Computed values

Within r2SCAN meta-GGA, a neutral La vacancy (site 1 of 2) in La3PSe2 (No. 71) (supercell size: 30 atoms) is found to have a mean outward shift of the defect site's first shell of neighbours of 0.088 Å and a largest shift of a host atom of 0.170 Å.
Within r2SCAN meta-GGA, a (101) film of Mg3RhAg2 (approximately 9 Å thick, indexed in the ordered unit cell, with Cd on the outermost Ag sites) is found to have a work function of 3.6 eV.
Within r2SCAN meta-GGA, a neutral Li interstitial in Ge2Si (No. 164) (24-atom supercell, Ge-rich conditions) is found to have a defect formation energy of 0.4 eV.
A (110) film of Ti3RhPt2 (about 8 Å thick ({110} on the underlying tetragonal axes), with Au for the outermost Pt) was studied in HISS, where its work function equals 4.5 eV.